DFT results

Task: estimate the r2SCAN+SOC result for Nb substituting for Ir (site 1 of 2) in TaIr (Pmma) (1 in 12).
Answer: DOS within ~0.4 eV of E_F 0.743 states/eV per atom

Q: What does mBEEF give for the point defect V_Ni^{×} (site 3 of 4) in LaY3Ni8 (#8) (36-atom cell)?
A: The DOS within ~0.4 eV of E_F is 0.641 states/eV per atom.

Task: estimate the r2SCAN+rVV10 result for the point defect Ir_Ni (site 1 of 2) in Ni4ZnO8 (#166) (1 in 8) (remark: not the ground state; doubtful: the cells may differ in a second way, such as a distortion that only some of them made, so their differences needn't come from the stated change).
Answer: DOS within ~0.4 eV of E_F 0.244 states/eV per atom and spin polarisation of the electronic states near the Fermi level 28.36 %

Task: estimate the r2SCAN result for a neutral Y vacancy in Y3AgIn5 (P31m) (27-atom cell).
Answer: DOS within ~0.4 eV of E_F 0.385 states/eV per atom

Task: estimate the HSE06 result for NbFePd14 (P4/mmm).
Answer: DOS within ~0.4 eV of E_F 0.552 states/eV per atom, spin polarisation of the electronic states near the Fermi level -28.34 % and largest on-site spin moment 3.847 μ_B

Task: estimate the r2SCAN result for La2Pd4AuSb3 (C222).
Answer: DOS within ~0.4 eV of E_F 0.416 states/eV per atom

Q: What does mBEEF give for Ta4Al3 (P6/mmm)?
A: The DOS within ~0.4 eV of E_F is 0.740 states/eV per atom.

Task: estimate the LDA result for CaGe3 (#139) (remark: doubtful).
Answer: DOS within ~0.4 eV of E_F 0.414 states/eV per atom

Q: What does PBEsol give for Nb substituting for Al in B2 RuAl (Pm-3m) (1 in 16)?
A: The DOS within ~0.4 eV of E_F is 0.732 states/eV per atom.

Q: What does LDA give for the point defect Se_Pd^{×} (next to 6 Se) in Pd3Se4 (#166) (28-atom cell)?
A: The DOS within ~0.4 eV of E_F is 0.440 states/eV per atom.

Task: estimate the HSE06 result for Cu5Si (P-62m).
Answer: DOS within ~0.4 eV of E_F 0.253 states/eV per atom

Q: What does PBEsol give for V6MoFe (#123)?
A: The DOS within ~0.4 eV of E_F is 1.034 states/eV per atom.

Q: What does HISS give for a neutral V-on-Si antisite (next to 2 Hf, 2 Si and 4 Ti) in HfTi2VSi8 (P1) (36-atom cell)?
A: The DOS within ~0.4 eV of E_F is 0.231 states/eV per atom.

Q: What does r2SCAN+rVV10 give for the point defect Hf_Ta (site 1 of 2) in TiTaC (#160) (1 in 8)?
A: The DOS within ~0.4 eV of E_F is 0.576 states/eV per atom.

Q: What does mBEEF give for the point defect N_i^{×} in AgAl2Te4 (#111) (28-atom cell)?
A: The DOS within ~0.4 eV of E_F is 0.344 states/eV per atom.

Q: What does HISS give for the point defect V_Pd^{×} (site 2 of 3) in La2Pd4Sb3As (#115) (30-atom cell)?
A: The DOS within ~0.4 eV of E_F is 0.302 states/eV per atom.